Calculated properties

CdSn2O2Br2 (C2/m) by HSE06 -> calculated E_g (direct) 2.88 eV, calculated band-gap energy (incl. SOC) 2.76 eV, calculated minimum vertical band gap in the presence of SOC 2.87 eV
CsSeO2F (P21/m, monoclinic) by HSE06 -> calculated E_g (direct) 4.91 eV, calculated band-gap energy (incl. SOC) 4.91 eV